Formula  Space group  Functional  Result  experiment
Hg4SSe3  P3m1  PBEsol  GH 14.20 GPa; Young's modulus (Voigt–Reuss–Hill average) 39.09 GPa; second-order elastic constant C11 72.79 GPa; second-order elastic constant C12 46.47 GPa; second-order elastic constant C13 38.04 GPa; second-order elastic constant C33 84.84 GPa  -
hafnium molybdenum nickel germanide HfMoNi2Ge4  P4mm  PET-OMat-S (machine-learned potential)  GH 59.83 GPa; Young's modulus (Voigt–Reuss–Hill average) 157.0 GPa; second-order elastic constant C11 191.8 GPa; second-order elastic constant C12 117.8 GPa; second-order elastic constant C13 112.7 GPa; second-order elastic constant C33 184.8 GPa  -
GaB2As2Sb  P3m1  PET-MAD-S 1.6 (machine-learned potential)  GH 68.79 GPa; Young's modulus (Voigt–Reuss–Hill average) 166.7 GPa; second-order elastic constant C11 195.6 GPa; second-order elastic constant C12 45.83 GPa; second-order elastic constant C13 38.89 GPa; second-order elastic constant C33 229.7 GPa  -
lanthanum titanium aluminum germanide LaTiAlGe2  I-4m2  PBEsol  GH 51.58 GPa; Young's modulus (Voigt–Reuss–Hill average) 130.6 GPa; second-order elastic constant C11 149.6 GPa; second-order elastic constant C12 78.56 GPa; second-order elastic constant C13 57.94 GPa; second-order elastic constant C33 149.8 GPa  -
aluminum vanadium oxide AlVO4  F-43m  CHGNet 0.3.0 (machine-learned potential)  GH 14.70 GPa; Young's modulus (Voigt–Reuss–Hill average) 41.56 GPa; second-order elastic constant C11 92.31 GPa; second-order elastic constant C12 74.33 GPa; second-order elastic constant C44 20.43 GPa; Poisson's ratio νH in the Hill approximation 0.414  -
SrTiPt2Al  I-4m2  PET-MAD-S 1.6 (machine-learned potential)  GH 36.95 GPa; Young's modulus (Voigt–Reuss–Hill average) 98.40 GPa; second-order elastic constant C11 134.6 GPa; second-order elastic constant C12 78.14 GPa; second-order elastic constant C13 79.13 GPa; second-order elastic constant C33 133.8 GPa  -
w-BN  P63mc  PET-OMAD-S (machine-learned potential)  GH 360.9 GPa; Young's modulus (Voigt–Reuss–Hill average) 814.5 GPa; second-order elastic constant C11 881.0 GPa; second-order elastic constant C12 164.2 GPa; second-order elastic constant C13 47.62 GPa; second-order elastic constant C33 1008 GPa  BN (cubic, F-43m): shear modulus 405 GPa (polycrystal, 298 K); BN (α, P63/mmc): Young's modulus 84.83 GPa (ceramic, 298 K, hot-pressed, parallel to pressing direction)
Ga2AlBAs4  P-42m  GFN1-xTB (tight binding)  GH 35.11 GPa; Young's modulus (Voigt–Reuss–Hill average) 90.68 GPa; second-order elastic constant C11 109.5 GPa; second-order elastic constant C12 54.56 GPa; second-order elastic constant C13 54.57 GPa; second-order elastic constant C33 105.5 GPa  -
intermetallic CdAu2Sn  Fm-3m  PET-OMat-S (machine-learned potential)  GH 1.31 GPa; Young's modulus (Voigt–Reuss–Hill average) 3.92 GPa; second-order elastic constant C11 68.92 GPa; second-order elastic constant C12 68.56 GPa; second-order elastic constant C44 3.57 GPa; Poisson's ratio νH in the Hill approximation 0.490  -
intermetallic Ti4CoAg  P4/mmm  SevenNet-l3i5 (machine-learned potential)  GH 34.30 GPa; Young's modulus (Voigt–Reuss–Hill average) 95.15 GPa; second-order elastic constant C11 199.8 GPa; second-order elastic constant C12 124.4 GPa; second-order elastic constant C13 128.5 GPa; second-order elastic constant C33 138.9 GPa  -
hafnium niobium silicide HfNb2Si6  C222  PET-OMat-S (machine-learned potential)  GH 115.8 GPa; Young's modulus (Voigt–Reuss–Hill average) 280.0 GPa; Poisson's ratio νH in the Hill approximation 0.209; speed of sound (longitudinal, polycrystalline) 6.982 km s⁻¹; polycrystalline transverse sound velocity 4.234 km s⁻¹; θD^el 562.1 K  -
Lu5C  R-3m  PET-OMAD-S (machine-learned potential)  GH 29.35 GPa; Young's modulus (Voigt–Reuss–Hill average) 74.42 GPa; second-order elastic constant C11 111.7 GPa; second-order elastic constant C12 33.64 GPa; second-order elastic constant C13 23.37 GPa; second-order elastic constant C33 98.46 GPa  -
Cs2HgSiSe4  I-42m  PET-OMat-S (machine-learned potential)  GH 4.20 GPa; Young's modulus (Voigt–Reuss–Hill average) 11.66 GPa; second-order elastic constant C11 28.24 GPa; second-order elastic constant C12 11.03 GPa; second-order elastic constant C13 3.93 GPa; second-order elastic constant C33 67.55 GPa  -
Zr3Au2Ga  P4/mmm  PET-OMat-S (machine-learned potential)  GH 30.73 GPa; Young's modulus (Voigt–Reuss–Hill average) 84.80 GPa; second-order elastic constant C11 122.9 GPa; second-order elastic constant C12 107.1 GPa; second-order elastic constant C13 111.6 GPa; second-order elastic constant C33 173.4 GPa  -
yttrium copper selenide YCuSe2  P2/m  PET-OMat-S (machine-learned potential)  GH 27.84 GPa; Young's modulus (Voigt–Reuss–Hill average) 70.98 GPa; Poisson's ratio νH in the Hill approximation 0.275; speed of sound (longitudinal, polycrystalline) 4.026 km s⁻¹; polycrystalline transverse sound velocity 2.244 km s⁻¹; θD^el 260.4 K  -
magnesium zirconium copper germanide Mg2ZrCu4Ge  P4/mmm  SevenNet-0 (machine-learned potential)  GH 24.88 GPa; Young's modulus (Voigt–Reuss–Hill average) 68.37 GPa; second-order elastic constant C11 129.4 GPa; second-order elastic constant C12 56.25 GPa; second-order elastic constant C13 82.39 GPa; second-order elastic constant C33 113.1 GPa  -
magnesium cadmium zinc sulfide MgCdZn2S4  R3m  PET-MAD-S 1.6 (machine-learned potential)  GH 23.23 GPa; Young's modulus (Voigt–Reuss–Hill average) 62.33 GPa; second-order elastic constant C11 101.8 GPa; second-order elastic constant C12 46.61 GPa; second-order elastic constant C13 43.41 GPa; second-order elastic constant C33 119.4 GPa  -
cadmium magnesium telluride Cd4MgTe5  Imm2  PET-MAD-S 1.6 (machine-learned potential)  GH 10.52 GPa; Young's modulus (Voigt–Reuss–Hill average) 28.85 GPa; Poisson's ratio νH in the Hill approximation 0.370; speed of sound (longitudinal, polycrystalline) 3.107 km s⁻¹; polycrystalline transverse sound velocity 1.410 km s⁻¹; θD^el 144.8 K  -
TeSO4  Ima2  MACE-MPA-0 (machine-learned potential)  GH 17.74 GPa; Young's modulus (Voigt–Reuss–Hill average) 45.26 GPa; Poisson's ratio νH in the Hill approximation 0.276; speed of sound (longitudinal, polycrystalline) 3.845 km s⁻¹; polycrystalline transverse sound velocity 2.140 km s⁻¹; θD^el 281.7 K  -
FeCd2Ag  P4/mmm  MACE-MPA-0 (machine-learned potential)  GH 27.66 GPa; Young's modulus (Voigt–Reuss–Hill average) 74.55 GPa; second-order elastic constant C11 128.3 GPa; second-order elastic constant C12 45.64 GPa; second-order elastic constant C13 70.62 GPa; second-order elastic constant C33 104.0 GPa  -
intermetallic W2IrCu  Cmmm  PET-MAD-S 1.6 (machine-learned potential)  GH 104.3 GPa; Young's modulus (Voigt–Reuss–Hill average) 276.9 GPa; Poisson's ratio νH in the Hill approximation 0.327; speed of sound (longitudinal, polycrystalline) 4.751 km s⁻¹; polycrystalline transverse sound velocity 2.408 km s⁻¹; θD^el 330.4 K  -
intermetallic Ni3InSn2  P6/mmm  PET-OMat-S (machine-learned potential)  GH 49.71 GPa; Young's modulus (Voigt–Reuss–Hill average) 130.1 GPa; second-order elastic constant C11 174.5 GPa; second-order elastic constant C12 93.90 GPa; second-order elastic constant C13 67.89 GPa; second-order elastic constant C33 212.9 GPa  -
scandium gallium nitride ScGaN2  Cmmm  PBEsol  GH 132.8 GPa; Young's modulus (Voigt–Reuss–Hill average) 329.4 GPa; Poisson's ratio νH in the Hill approximation 0.240; speed of sound (longitudinal, polycrystalline) 8.271 km s⁻¹; polycrystalline transverse sound velocity 4.839 km s⁻¹  -
Ag3NbS2TeSe  Cm  PET-OMat-S (machine-learned potential)  GH 11.58 GPa; Young's modulus (Voigt–Reuss–Hill average) 29.64 GPa; maximum zone-centre vibrational frequency of the computational cell 381.6 cm^-1; Poisson's ratio νH in the Hill approximation 0.280; speed of sound (longitudinal, polycrystalline) 2.804 km s⁻¹; polycrystalline transverse sound velocity 1.551 km s⁻¹  -
scandium indium yttrium nitride Sc4In2YN7  R3m  PET-MAD-S 1.6+D3(BJ) (machine-learned potential)  GH 128.5 GPa; Young's modulus (Voigt–Reuss–Hill average) 314.4 GPa; second-order elastic constant C11 380.3 GPa; second-order elastic constant C12 99.74 GPa; second-order elastic constant C13 88.49 GPa; second-order elastic constant C33 389.4 GPa  -
scandium yttrium sulfide ScYS3  R3c  PET-OMat-S (machine-learned potential)  GH 28.83 GPa; Young's modulus (Voigt–Reuss–Hill average) 76.42 GPa; second-order elastic constant C11 112.9 GPa; second-order elastic constant C12 64.34 GPa; second-order elastic constant C13 51.84 GPa; second-order elastic constant C33 99.31 GPa  -
Ti2TaCN2  Imm2  PET-OMAD-S (machine-learned potential)  GH 164.5 GPa; Young's modulus (Voigt–Reuss–Hill average) 408.2 GPa; Poisson's ratio νH in the Hill approximation 0.241; speed of sound (longitudinal, polycrystalline) 7.383 km s⁻¹; polycrystalline transverse sound velocity 4.314 km s⁻¹; θD^el 663.0 K  -
Ag2TeI6  P-31m  rVV10  GH 5.87 GPa; Young's modulus (Voigt–Reuss–Hill average) 15.95 GPa; second-order elastic constant C11 34.51 GPa; second-order elastic constant C12 15.19 GPa; second-order elastic constant C13 12.16 GPa  -
rubidium calcium fluoride Rb2CaF4  I4/mmm  PBEsol  GH 19.07 GPa; Young's modulus (Voigt–Reuss–Hill average) 49.23 GPa; second-order elastic constant C11 84.78 GPa; second-order elastic constant C12 13.28 GPa; second-order elastic constant C13 20.79 GPa  -
LaNiAl4Ge2  R-3m  MACE-MPA-0 (machine-learned potential)  GH 35.32 GPa; Young's modulus (Voigt–Reuss–Hill average) 91.94 GPa; second-order elastic constant C11 131.1 GPa; second-order elastic constant C12 44.41 GPa; second-order elastic constant C13 54.43 GPa; second-order elastic constant C33 125.8 GPa  -
francium silver bismuth chloride Fr2AgBiCl6  Fm-3m  PET-MAD-S 1.6 (machine-learned potential)  GH 11.92 GPa; Young's modulus (Voigt–Reuss–Hill average) 31.51 GPa; second-order elastic constant C11 54.92 GPa; second-order elastic constant C12 16.59 GPa; second-order elastic constant C44 8.59 GPa; Poisson's ratio νH in the Hill approximation 0.321  -
intermetallic Zr2Co2FeNi  C2/m  SevenNet-0 (machine-learned potential)  GH 45.19 GPa; Young's modulus (Voigt–Reuss–Hill average) 124.2 GPa; Poisson's ratio νH in the Hill approximation 0.375; speed of sound (longitudinal, polycrystalline) 5.260 km s⁻¹; polycrystalline transverse sound velocity 2.356 km s⁻¹; θD^el 327.5 K  -